HSE06 predicts that substitutional carbon on the silicon site neighboring an oxygen interstitial in quartz (silica) (space group P3221) (q = -1, S = 1/2, approximately C1 symmetry) (remark: this charge is never the stable one) has a total spin population on the C atoms of 0.00 electrons, a total spin population on the O atoms of 1.02 electrons and a total spin population on the Si atoms of -0.02 electrons. r2SCAN gives one added water molecule (whole or as two hydroxyls) in amorphous InGaZnO4 of low density (5.53 g/cm³) (at a site beside a void where it rests at charge 0 as two hydroxyls, with O bonded to Ga at 1.94 Å, In at 2.27 Å, and O bonded to Zn at 1.94 Å, In at 2.09 Å, Fermi level at the conduction band minimum, against water vapour) (remark: a learned potential made the glass; not checked against measurements, and a related check on crystals missed; without dispersion; one site in one model) an E_form, charge state 0 of -1.62 eV.